First-principles data

Q: What does HSE06 give for the S_O–S_O center in alpha-quartz SiO2 (P3221) (charge +1, spin 1/2, about C2 symmetry, nucleus: O with 2 Si at 1.60 to 1.62 Å, 3.08 Å from the atom with the most spin, mean of 2 alike)?
A: The ¹⁷O Fermi contact term is 0.99 MHz, the ¹⁷O dipolar hyperfine coupling T (A∥ = a_iso + 2T) is -0.39 MHz, the eQV_zz/h at the ¹⁷O nucleus is -5.52 MHz, the quadrupole asymmetry parameter is 0.21, the spin density integrated over the atom's Voronoi cell is 0.002 electrons and the site-projected net spin of p character (PAW sphere) is 0.001 electrons.

Q: What does r²SCAN on HSE06 geometries give for the N_O–N_O center in ordered Hf0.5Zr0.5O2 (Pc) (polar orthorhombic phase, Hf and Zr in alternate (001) planes, charge -1, spin 1/2, on the O site with 2 Hf and 1 Zr at a mean 2.11 Å and the O site with 2 Hf and 2 Zr at a mean 2.19 Å, about C1 symmetry, nucleus: O with 2 Hf at 2.04 to 2.16 Å and 1 Zr at 2.15 Å, 2.68 Å from the atom with the most spin) (remark: this charge is never the stable one; in a test radical the isotropic part was over 25% off the all-electron value)?
A: The ¹⁷O Fermi contact term is -16.3 MHz and the ¹⁷O dipolar hyperfine coupling T (A∥ = a_iso + 2T) is -7.80 MHz.

Q: What does r²SCAN on HSE06 geometries give for the Hf_Zr–O_i center in monoclinic ZrO2 (P21/c) (charge -1, spin 1/2, about C1 symmetry, nucleus: O with 1 Hf at 2.05 Å and 2 Zr at 2.07 to 2.12 Å, 4.48 Å from the atom with the most spin) (remark: this charge is never the stable one; in a test radical the isotropic part was over 25% off the all-electron value)?
A: The ¹⁷O Fermi contact term is -6.84 MHz and the ¹⁷O dipolar hyperfine coupling T (A∥ = a_iso + 2T) is -3.80 MHz.

Task: estimate the HSE06 result for the Hf_Al–V_O center in α-Al2O3 (R-3c) (charge 0, spin 1/2, about C1 symmetry, nucleus: O with 4 Al at 1.86 to 2.02 Å, 3.01 Å from the atom with the most spin).
Answer: ¹⁷O Fermi contact term -30.6 MHz, ¹⁷O dipolar hyperfine coupling T (A∥ = a_iso + 2T) -3.78 MHz, eQV_zz/h at the ¹⁷O nucleus 2.60 MHz, quadrupole asymmetry parameter 0.36, spin density integrated over the atom's Voronoi cell 0.029 electrons and local s-channel spin population (PAW-sphere projection) 0.003 electrons

Q: What does DD-PBE0 on HSE06 geometries give for the Ir_i defect in monoclinic HfO2 (P21/c) (charge +2, spin 1/2, about Ci symmetry, nucleus: O with 1 Ir at 2.01 Å and 3 Hf at 2.13 to 2.23 Å, 2.01 Å from the atom with the most spin, mean of 2 alike)?
A: The ¹⁷O Fermi contact term is -2.22 MHz, the ¹⁷O dipolar hyperfine coupling T (A∥ = a_iso + 2T) is -3.58 MHz, the eQV_zz/h at the ¹⁷O nucleus is -4.98 MHz and the spin density integrated over the atom's Voronoi cell is 0.017 electrons.

Task: estimate the DD-PBE0 on HSE06 geometries result for the B_Si–P_Si center in sinoite (Si2N2O) (charge -1, spin 1/2, about C1 symmetry, nucleus: O with 1 Si at 1.63 Å and 1 P at 1.65 Å, 1.65 Å from the atom with the most spin) (remark: this charge is never the stable one).
Answer: ¹⁷O Fermi contact term -128 MHz, ¹⁷O dipolar hyperfine coupling T (A∥ = a_iso + 2T) -14.9 MHz, eQV_zz/h at the ¹⁷O nucleus -7.21 MHz and spin density integrated over the atom's Voronoi cell 0.111 electrons

Task: estimate the DD-PBE0 on HSE06 geometries result for Sb on Ge's site next to a vacancy of Ge in rutile GeO2 (P42/mnm) (charge -2, spin 1/2, about C1 symmetry, nucleus: O with 2 Ge at 1.77 to 1.78 Å, 2.94 Å from the atom with the most spin).
Answer: ¹⁷O Fermi contact term -6.61 MHz, ¹⁷O dipolar hyperfine coupling T (A∥ = a_iso + 2T) -2.95 MHz and spin density integrated over the atom's Voronoi cell 0.016 electrons

Q: What does HSE06 give for the Mg_Ga–Mg_Ga center in β-Ga2O3 (C2/m) (charge +1, spin 3/2, on the Ga site with 6 O at a mean 2.00 Å and the Ga site with 6 O at a mean 2.00 Å, about C1 symmetry, nucleus: O with 2 Ga at 1.91 to 2.10 Å and 1 Mg at 2.14 Å, 3.15 Å from the atom with the most spin)?
A: The ¹⁷O Fermi contact term is -17.5 MHz, the ¹⁷O dipolar hyperfine coupling T (A∥ = a_iso + 2T) is -43.2 MHz, the eQV_zz/h at the ¹⁷O nucleus is -14.0 MHz, the quadrupole asymmetry parameter is 0.43, the spin density integrated over the atom's Voronoi cell is 0.877 electrons and the local s-channel spin population (PAW-sphere projection) is 0.013 electrons.

Q: What does PBEsol on HSE06 geometries give for the La_Zr–N_O center in zircon (ZrSiO4) (charge 0, spin 1, about Cs symmetry, nucleus: O with 1 Si at 1.58 Å, 1 Zr at 2.15 Å and 1 La at 2.47 Å, 2.67 Å from the atom with the most spin) (remark: the ground state is unsure)?
A: The ¹⁷O Fermi contact term is 0.11 MHz, the ¹⁷O dipolar hyperfine coupling T (A∥ = a_iso + 2T) is -2.15 MHz, the eQV_zz/h at the ¹⁷O nucleus is -2.95 MHz and the spin density integrated over the atom's Voronoi cell is 0.045 electrons.

Q: What does HSE06 give for the Ni_Ti defect in tetragonal SrTiO3 (I4/mcm) (charge -1, spin 1/2, about C1 symmetry, nucleus: O with 1 Ti at 1.91 Å, 1 Ni at 1.94 Å and 4 Sr at 2.66 to 2.79 Å, 1.94 Å from the atom with the most spin) (remark: some of the distortion may be the host's own)?
A: The ¹⁷O Fermi contact term is -12.5 MHz, the ¹⁷O dipolar hyperfine coupling T (A∥ = a_iso + 2T) is 1.18 MHz, the eQV_zz/h at the ¹⁷O nucleus is -4.79 MHz, the quadrupole asymmetry parameter is 0.05, the spin density integrated over the atom's Voronoi cell is -0.015 electrons and the local s-channel spin population (PAW-sphere projection) is 0.001 electrons.

Q: What does HSE06 give for Ru on Zn's site in wurtzite ZnO (P63mc) (charge 0, spin 2, about Cs symmetry, nucleus: O with 3 Zn at 1.95 to 1.96 Å and 1 Ru at 2.19 Å, 2.19 Å from the atom with the most spin, mean of 2 alike)?
A: The ¹⁷O Fermi contact term is -16.9 MHz, the ¹⁷O dipolar hyperfine coupling T (A∥ = a_iso + 2T) is -2.38 MHz, the eQV_zz/h at the ¹⁷O nucleus is -0.85 MHz, the quadrupole asymmetry parameter is 0.86, the spin density integrated over the atom's Voronoi cell is 0.125 electrons and the local s-channel spin population (PAW-sphere projection) is 0.008 electrons.

Q: What does HSE06 give for the Ni_Y defect in cubic Y2O3 (Ia-3) (charge 0, spin 1/2, on the Y site with 6 O at a mean 2.28 Å, about Ci symmetry, nucleus: O with 3 Y at 2.20 to 2.25 Å and 1 Ni at 2.33 Å, 2.33 Å from the atom with the most spin, mean of 2 alike)?
A: The ¹⁷O Fermi contact term is -34.6 MHz, the ¹⁷O dipolar hyperfine coupling T (A∥ = a_iso + 2T) is -11.4 MHz, the eQV_zz/h at the ¹⁷O nucleus is -2.40 MHz, the quadrupole asymmetry parameter is 0.03, the spin density integrated over the atom's Voronoi cell is 0.065 electrons and the local s-channel spin population (PAW-sphere projection) is 0.004 electrons.

Q: What does PBEsol on HSE06 geometries give for the Sn_Hf defect in tetragonal HfSiO4 (I41/amd) (charge +1, spin 1/2, about C1 symmetry, nucleus: O with 1 Si at 1.66 Å and 2 Hf at 2.20 to 2.27 Å, 2.35 Å from the atom with the most spin)?
A: The ¹⁷O Fermi contact term is -26.7 MHz, the ¹⁷O dipolar hyperfine coupling T (A∥ = a_iso + 2T) is -42.2 MHz, the eQV_zz/h at the ¹⁷O nucleus is 3.11 MHz and the spin density integrated over the atom's Voronoi cell is 0.268 electrons.

Task: estimate the DD-PBE0 on HSE06 geometries result for In on Sn's site next to In on Sn's site in rutile SnO2 (P42/mnm) (charge 0, spin 1, about Cs symmetry, nucleus: O with 1 Sn at 2.13 Å and 2 In at 2.23 to 2.25 Å, with the most spin).
Answer: ¹⁷O Fermi contact term -24.6 MHz, ¹⁷O dipolar hyperfine coupling T (A∥ = a_iso + 2T) -66.6 MHz, eQV_zz/h at the ¹⁷O nucleus -14.1 MHz and spin density integrated over the atom's Voronoi cell 0.916 electrons

Q: What does r²SCAN on HSE06 geometries give for the W_In defect in monoclinic InGaZnO4 (P2/m) (Ga and Zn ordered in rows, charge +2, spin 1/2, on the In site with 6 O at a mean 2.19 Å, about Ci symmetry, nucleus: O with 1 Ga at 1.97 Å and 3 In at 2.17 to 2.27 Å, 3.95 Å from the atom with the most spin, mean of 2 alike) (remark: sensitive to the k-mesh; in a test radical the isotropic part was over 25% off the all-electron value)?
A: The ¹⁷O Fermi contact term is -9.12 MHz and the ¹⁷O dipolar hyperfine coupling T (A∥ = a_iso + 2T) is -1.28 MHz.